| formula | symmetry | system | theory | remark | result |
|---|---|---|---|---|---|
| the reaction Ru(CH2CHCH2)2(cod)* + O* → Ru(cyclo[CCH2CH2CHCHCH2CH2CH])(CH2CHCH2)2* + OH* on Ru(0001) precovered with 7.5 O per nm² | - | 1.59 nm² cell, cod: 1,5-cyclooctadiene | rev-vdW-DF2 | this method missed its lab check on clean surfaces' barriers; the barrier may be too high, as the path starts above the reactants' lowest state; the clean surface's cell may differ in width | energy of the transition state less that on the clean surface, both relative to the gas 1.22 eV |
| Si(OH)$_2$F–OSiH$_3$ + H2O (aqueous Si–O cleavage, SiO$_2$ cluster model) | - | no further explicit waters, etchant at 1 mol/L, associative path | ωB97M-V/C-PCM//B3LYP-D4 | this method missed its lab check; the change with temperature is unreliable | log10 of the Eyring rate per bond in s⁻¹ (80 °C, in pure water) -6.6; log10 of the Eyring rate per bond in s⁻¹ (160 °C, in pure water) -4.0 |
| the aqueous cleavage of the Si-O bond of Si(OH)2F-OSi(OH)3 (a cluster model of SiO2) by F⁻ | - | 6 further explicit waters, etchant at 1 mol/L, associative path | ωB97M-V/SMD//B3LYP-D4 | this method missed its lab check | gas-phase electronic part of the Gibbs energy barrier at 25 °C 49.6 kJ/mol; continuum solvation part of the Gibbs energy barrier at 25 °C 14.6 kJ/mol; zero-point part of the Gibbs energy barrier at 25 °C -2.8 kJ/mol; thermal enthalpy part of the Gibbs energy barrier at 25 °C -1.4 kJ/mol; entropic (-TΔS) part of the Gibbs energy barrier at 25 °C 0.1 kJ/mol |
| non-crystalline In-Zn oxide of metal composition In:Zn = 1:2 | - | O atom (neighbours In at 2.09 Å (which has 5 O), In at 2.13 Å (6 O), In at 2.27 Å (6 O), Zn at 2.30 Å (5 O)), defect-free, quenched sample 2, 1 eV broadening, energy scale calibrated to ZnO's measured peak | LAK with a full core hole on r²SCAN geometries | not checked against measurements; a learned potential made the glass | peak cross-section of the O K-edge absorption (1st of 3 peaks) 1.12 Mb; peak cross-section of the O K-edge absorption (2nd of 3 peaks) 0.64 Mb; peak cross-section of the O K-edge absorption (3rd of 3 peaks) 0.59 Mb |
| hexagonal WSe$_2$ (2H, P63/mmc) with 12.5% V occupancy of the W site (2.0×10²¹ V atoms/cm³) | - | bulk layered crystal, periodic array of neutral dopants, at the undoped r2SCAN+rVV10 lattice, no spin-orbit coupling | HSE06 on r²SCAN+rVV10 geometries | not checked against measurements; one dopant per cell can't show mixed charge states | number of free carriers per dopant in the host's bands 0.00 |
| polar o-HfO$_2$ with 6.25% of the cations replaced by La and 1.56% of the O sites left vacant as compensation | - | clamped to the polar phase's (111) plane at -3% biaxial strain, in its own lowest orientation, one quasi-random Hf30La2O63 cell | PBEsol | not checked against measurements | energy relative to the polar Pca21 film -1.4 meV per formula unit |
| a-In–Ga–Zn–O with cation ratio In:Ga:Zn = 1:3:6 | - | O atom (neighbours Ga at 1.84 Å (which has 4 O), Zn at 1.91 Å (4 O), Zn at 1.96 Å (4 O); 3.57 Å from the defect) at an O vacancy holding one H (charge -1; as H on metal; the missing O was bonded to 2 Ga and 1 Zn; nearest metals Ga at 1.7 Å, Zn at 1.9 Å, Ga at 2.5 Å, Zn at 3.2 Å and Ga at 3.3 Å) | HSE06 on r²SCAN geometries | such values missed their lab check; a learned potential made the glass; it may ionize in a larger cell; metals trap two of the electrons, and in HSE06 such forms are almost never as stable as charge +1 | quadrupole coupling C_Q of ¹⁷O 3.34 MHz; field-gradient asymmetry η 0.21 |
| amorphous Ga-Zn oxide (Ga:Zn = 2:1) | - | O atom (bonded to 1 Ga and 3 Zn; 3.06 Å from the defect) at interstitial H (charge -1; as H on metal; nearest metals Zn at 1.7 Å, Ga at 1.7 Å, Ga at 2.8 Å, Ga at 3.0 Å and Ga at 3.4 Å) | LAK on r²SCAN geometries | such values missed their lab check; a learned potential made the glass; usually not the lowest form at this charge | quadrupole coupling C_Q of ¹⁷O 1.94 MHz |
| vapor-phase exchange reaction [Sb(N(CH$_3$)$_2$)3] + BH$_3$ → [SbH(N(CH$_3$)$_2$)2] + BH$_2$N(CH$_3$)$_2$ | - | - | transition-state theory with Eckart tunneling on ωB97M-V//ωB97X-D3(BJ) | not checked against measurements; in ωB97M-V at 300 °C it's limited by collisions, so only an upper bound; overstated, as the saddle lies below the reactants | log10 of the rate constant in cm³ molecule⁻¹ s⁻¹ (100 °C, high-pressure limit) -9.2; log10 of the rate constant in cm³ molecule⁻¹ s⁻¹ (200 °C, high-pressure limit) -9.2; log10 of the rate constant in cm³ molecule⁻¹ s⁻¹ (300 °C, high-pressure limit) -9.1; log10 of the rate constant in cm³ molecule⁻¹ s⁻¹ (400 °C, high-pressure limit) -9.1 |
| the aqueous conversion of [Mg(SO4)(OH)(H2O)4]⁻ (octahedral, singlet, ligand bound by 1 sulfuryl O) to [Mg(SO4)(OH)(H2O)3]⁻ (trigonal bipyramidal, singlet, ligand bound by 1 sulfuryl O) | - | balanced by liquid water; ligand, in any protonation state: sulfate | ωB97M-V/SMD//B3LYP-D4 with no outer waters | not checked against measurements | standard Gibbs energy change at 25 °C -3.4 kJ/mol |
| the reaction SiH2N(CH3)2* → SiHN(CH3)2* + H* on Co/Si-terminated CoSi2(110) | - | - | RPBE//rev-vdW-DF2 | not checked against measurements | reaction energy (each species adsorbed separately) -0.33 eV |
| otherwise H-terminated diamond(001)-(2×1) surface | - | reaction B(CH3)3(g) → B(CH3)2* + CH3* (dissociative adsorption) at the two atoms of one dimer (bare C and bare C), 1.01 nm² cell | HSE06-D3(BJ)//r²SCAN+rVV10 | not checked against measurements | adsorption energy before reaction (negative if bound) -0.38 eV; reaction energy (from the separated reactants to the product) -2.44 eV |
| pristine α-Al$_2$O$_3$(1$\bar{1}$02) | - | Cl atom (bonded to Hf) of intact adsorbed HfCl4, coverage 0.82 per nm² | PBEsol ΔSCF on r²SCAN+rVV10 geometries | its lab check passed, but had no case like this | core-level Cl 2p3/2 binding energy (from the vacuum level of the adsorbate-free surface, calibrated to one measured line) 203.52 eV |
| a-In–Ga–Zn–O with cation ratio In:Ga:Zn = 2:1:3 | - | O atom (bonded to 1 In and 3 Zn; 3.36 Å from the defect) at an O vacancy holding one H (charge +1; as H on metal; the missing O was bonded to 1 In and 2 Zn; nearest metals Zn at 1.8 Å, In at 2.0 Å, Zn at 2.6 Å, Zn at 3.4 Å and Zn at 3.4 Å) | r²SCAN | not checked against measurements; a learned potential made the glass; without the cell's charged background, about 0.2 eV higher per unit of positive charge; with the core hole its sign may differ | initial-state O 1s binding-energy shift (relative to its element's mean in the defect-free film) 0.07 eV; initial-state O 1s binding-energy shift (relative to the same atom without the defect) 0.20 eV |
| monoclinic Al$_8$Mo$_3$ | C2/m | vacancy–oxygen defect pair (V$_\text{Al}$–O$_\text{i}$), vacancy on the 4i Al site whose nearest neighbor is Al at 2.68 Å, cell with β = 101° | RPBE + defect scattering theory | not checked against measurements; only the initial slope, as a whole at.% may add far less; may not be converged with the cell's size | residual resistivity in the dilute limit (averaged over directions) 2070 μΩ cm per at.% |
| W(CO)$_6$/NH$_3$ process for W, W(CO)$_6$(g) + 6 NH$_3$(g) → W(s) + 6 HCN(g) + 6 H$_2$O(g) | - | - | ωB97M(2) with measured sublimation enthalpies | the same calculation in ωB97M-V missed its lab check | reaction enthalpy at 298 K 6.58 eV |